When monoclinic FeMnCl5 (C2/c, monoclinic) is calculated with r2SCAN+U+rVV10, the 3d orbital population per Mn atom (occupied states) is 5.2, the normalized first moment of the occupied Mn 3d projected density of states about the VBM is -3.36 eV, the 3d orbital population per Fe atom (occupied states) is 5.9, the normalized first moment of the occupied Fe 3d projected density of states about the VBM is -6.47 eV, the 3p orbital population per Cl atom (occupied states) is 5.6 and the normalized first moment of the occupied Cl 3p projected density of states about the VBM is -2.81 eV.